Simulation summary

SnO [Pca21], +3% uniaxial deformation along [100] by HSE06 (remark: doubtful) → mean electron mass 0.51 electron masses
Ba4Sb2S [I4/mmm] by HSE06 → mean electron mass 0.30 electron masses
tetragonal zircon BiVO4 [I41/amd], biaxially strained by +1.6% in the (100) plane, cell otherwise fixed by r²SCAN (remark: doubtful) → mean electron mass 1.33 electron masses
C9H6FNO3Se [P-1] by rVV10 → mean electron mass 6.42 electron masses
In2CF2 [R-3m] by TASK → mean electron mass 0.14 electron masses
C10Cl4N4S4 [P21/c] by r²SCAN (remark: doubtful) → mean electron mass 4.46 electron masses
Cd3Zn2Se3Te2 [Cm], -0.75% uniaxial deformation along [100] by vdW-DF-cx → mean electron mass 0.07 electron masses
KHCl2 [P21/m] by rev-vdW-DF2 → mean electron mass 0.46 electron masses
C5FeO5 [C2/c] by HSE06+D3 → mean electron mass 3.14 electron masses
C13H16Ru [P212121], at a pressure of 2 GPa by HISS → mean electron mass 3.06 electron masses
GeIBr2 [C2/m], at a pressure of 3 GPa by MGGAC → mean electron mass 0.73 electron masses
Ga5AlP3As3 [P3m1] by PBEsol → mean electron mass 0.09 electron masses
C6H14O5 [C2] by HSE06+D3(BJ) → mean electron mass 2.73 electron masses
r-BN [R3m] by BEEF-vdW (remark: doubtful: it relaxed to a cell whose proportions differ from the given one's by over 8%) → mean electron mass 0.60 electron masses
Cs2BaCd2S4 [C2/m] by PBEsol → mean electron mass 0.28 electron masses
PbGe2Cl6 [C2/m], -3% uniaxial deformation along [100] by optB88-vdW → mean electron mass 0.50 electron masses
ordered Hf0.75Ti0.25O2 [R-3m], at a pressure of 8 GPa by r²SCAN → mean electron mass 2.59 electron masses
Ca2ScTaO6 [Fm-3m] by MS-PBEl → mean electron mass 0.58 electron masses
In2Al4PSb5 [Cm] by PBEsol → mean electron mass 0.06 electron masses
ZnGa2S4 [P-3m1], on the lattice of ZnIn2S4 by MGGAC → mean electron mass 0.29 electron masses
Br [Pbcm] by SCAN+rVV10 (remark: doubtful) → mean electron mass 1.35 electron masses
Rb2Pt3S4 [Fmmm], biaxially strained by -3% in the (001) plane, cell otherwise fixed by r²SCAN → mean electron mass 0.81 electron masses
ordered Ga0.75Al0.25N [P3m1], +1.6% uniaxial deformation along [0001] by LDA → mean electron mass 0.21 electron masses
Rb2TlCl5 [I4mm] by PBEsol → mean electron mass 0.55 electron masses
Na2PbGe2Te4 [C2/m] by PBEsol → mean electron mass 0.17 electron masses
ordered RbTe0.75Se0.25 [Pm], +3% isotropic strain within the (001) plane by rMS-RPBEl → mean electron mass 0.89 electron masses
BaCaTi2O6 [Amm2], +3% biaxial strain in the (010) plane, other dimensions held by r²SCAN → mean electron mass 0.95 electron masses
B6NP5 [Pmm2], -3% isotropic strain within the (001) plane by LDA → mean electron mass 0.37 electron masses
MgC2 [P42/mnm], -0.75% isotropic strain within the (110) plane by PBEsol → mean electron mass 0.42 electron masses
SiBr3 [R-3], in the SiI3 lattice by TASK (remark: doubtful) → mean electron mass 3.65 electron masses
Na2TlInI4 [Imma] by SCAN → mean electron mass 0.47 electron masses
ZrMoWO8 [Cm] by PBEsol → mean electron mass 0.84 electron masses